{"formula": "CC(O)CC(CF₂)O adsorbed on Al/Cu-terminated η2-CuAl(001) (axes b < c < a)", "xc": "optB88-vdW//rev-vdW-DF2", "remark": "the same calculation in rev-vdW-DF2 missed its lab check", "formation energy w.r.t. CH₄(g) + H₂O(g) + HF(g) + H₂(g) [eV]": 7.73}
{"formula": "Ti(CH3CH(CH2)O)(CH3CH(CH3)O)3 adsorbed on Si/Ti-terminated Ti5Si3(0001)", "xc": "RPBE//rev-vdW-DF2", "remark": "the same calculation in rev-vdW-DF2 missed its lab check; the program warned about an electronic state", "formation energy ΔEf with respect to solid titanium and gaseous CH₄, H₂O and H₂ [eV]": 6.45}
{"formula": "Si vacancy near the interface of SiO₂ on the polar faces of 4H-SiC (model 3)", "case": "0.6 Å into the 4H-SiC from interface 1, the Si face, (0001), of 4H-SiC against SiO2, at a site bonded to 3 C + 1 O, Fermi level at the VBM of 4H-SiC, against Si", "xc": "r2SCAN meta-GGA", "remark": "one site in one model; includes a wider rearrangement of the stack; not checked against measurements", "ΔHf (q = -2) [eV]": 10.49, "ΔHf (q = -3) [eV]": 13.08, "ΔHf (q = -4) [eV]": 16.20}
{"formula": "interstitial O near the interfaces of the Hf₀.₅Zr₀.₅O₂/SiO₂/Si(001) structure", "case": "1.9 Å into the amorphous Hf0.5Zr0.5O2 from interface 3, the second interface of SiO2 with Hf0.5Zr0.5O2, bonded to 1 Hf + 1 O + 1 Zr at charge 0, bonded to 1 Hf + 1 Zr at charge -2, Fermi level at the VBM of Si, against O2 molecules", "xc": "HSE06 hybrid DFT", "remark": "one site in one model; includes a wider rearrangement of the stack; the defect moves or rebonds away from this site; not converged with the cell's size; its depth differs with its charge; not checked against measurements", "ΔHf (q = -2) [eV]": -2.48}
{"formula": "interstitial O near the β-Ga₂O₃(2̄01)/a-Al₂O₃ interface", "case": "0.7 Å into the β-Ga2O3 from interface 1, bonded to 3 Ga at charge +1, bonded to 3 Ga at charge -2, Fermi level at the VBM of β-Ga2O3, against O2 molecules", "xc": "HISS", "remark": "one site in one model; its depth differs with its charge; not checked against measurements", "ΔHf (q = -1) [eV]": 6.53}
{"formula": "Al₂O₃/4H-SiC(0001) interface with one nearby Si atom replaced by C", "case": "1.0 Å into the 4H-SiC from interface 1, the Si face, (0001), of 4H-SiC against Al2O3, at a site bonded to 3 C + 1 O, Fermi level at the VBM of 4H-SiC, against graphite and Si", "xc": "HSE06 hybrid DFT", "remark": "one site in one model; includes a wider rearrangement of the stack; not checked against measurements", "ΔHf (q = +2) [eV]": 4.23, "ΔHf (q = 0) [eV]": 4.11, "ΔHf (q = -1) [eV]": 7.76}
{"formula": "adsorbed HCO on Rh(100)", "xc": "RPBE//rev-vdW-DF2", "remark": "the same calculation in rev-vdW-DF2 missed its lab check", "formation energy w.r.t. CH₄(g) + H₂O(g) + H₂(g) [eV]": 1.55}
{"formula": "CHCC on the Al-terminated (100) surface of NiAl", "xc": "RPBE//rev-vdW-DF2", "remark": "the same calculation in rev-vdW-DF2 missed its lab check", "formation energy relative to CH₄(g) and H₂(g) [eV]": 4.37}
{"formula": "Ir(CO) adsorbed on Ir(100)", "xc": "rev-vdW-DF2", "remark": "this method missed its lab check", "formation energy ΔEf with respect to solid iridium and gaseous CH₄, H₂O and H₂ [eV]": 1.41}
{"formula": "V_Al near the interface of coherently strained Al₀.₅Ga₀.₅N on GaN(0001)", "case": "3.5 Å into the Al0.5Ga0.5N from interface 2, the N face, (000-1), of GaN against Al0.5Ga0.5N, at a site bonded to 4 N, Fermi level at the VBM of GaN, against fcc Al", "xc": "HSE06 hybrid DFT", "remark": "one site in one model; a hybrid's energy for a metal is a doubtful reference; not checked against measurements", "ΔHf (q = 0) [eV]": 9.69, "ΔHf (q = -1) [eV]": 10.94, "ΔHf (q = -2) [eV]": 12.63, "ΔHf (q = -3) [eV]": 14.70}
{"formula": "Ru(CH3C(CH2)CH3)Cl(CO)3 adsorbed on Al/Ru-terminated RuAl(110)", "xc": "r2SCAN+rVV10//rev-vdW-DF2", "remark": "the same calculation in rev-vdW-DF2 missed its lab check; a ligand is bound by another atom than usual; the slab's lower magnetic state isn't used", "formation energy w.r.t. Ru(s) + CH₄(g) + H₂O(g) + HCl(g) + H₂(g) [eV]": 4.44}
{"formula": "Ni(CH2CHCH2)Cp adsorbed on Si-terminated NiSi2(111) precovered with 2.6 N(CH3)2 per nm²", "case": "1.15 nm² cell", "xc": "r2SCAN+rVV10//rev-vdW-DF2", "remark": "the same calculation in rev-vdW-DF2 missed its lab check on clean surfaces", "E_f relative to CpNi(allyl)(g) [eV]": -1.45, "adsorption energy penalty vs. the clean surface (positive = weaker binding) [eV]": 0.49}